Calculations on In5As3Se3 [Pmm2] with HSE06 yield a HSE06 minimum same-k energy spacing from the lowest conduction band to the next near the conduction band minimum (up to 5 eV) of 1.49 eV.
With HSE06, we obtain for Ag2MoCl6 [R-3, #148] (remark: without spin-orbit coupling) a HSE06 minimum same-k energy spacing from the lowest conduction band to the next near the conduction band minimum (up to 5 eV) of 2.97 eV.
With HSE06, we obtain for In2TeS4 [I4/m, #87] a HSE06 minimum same-k energy spacing from the lowest conduction band to the next near the conduction band minimum (up to 5 eV) of 0.93 eV and an average effective mass of the heavier carrier (HSE06) of 2.815 mₑ.
Calculations on AgInSnS4 [Imma, #74] with HSE06 yield a HSE06 minimum same-k energy spacing from the lowest conduction band to the next near the conduction band minimum (up to 5 eV) of 0.20 eV.
Calculations on SnS2 [Fd-3m] with HSE06 yield a HSE06 minimum same-k energy spacing from the lowest conduction band to the next near the conduction band minimum (up to 5 eV) of 0.01 eV and an average effective mass of the heavier carrier (HSE06) of 0.82 mₑ.
With HSE06, we obtain for CdAlSbS [R3m] a HSE06 minimum same-k energy spacing from the lowest conduction band to the next near the conduction band minimum (up to 5 eV) of 1.77 eV.
Calculations on Tl2HgSnS4 [I-42m, #121] with HSE06 yield a HSE06 minimum same-k energy spacing from the lowest conduction band to the next near the conduction band minimum (up to 5 eV) of 1.53 eV.
With HSE06, we obtain for CdIn3AsTe4 [P1] a HSE06 minimum same-k energy spacing from the lowest conduction band to the next near the conduction band minimum (up to 5 eV) of 2.02 eV.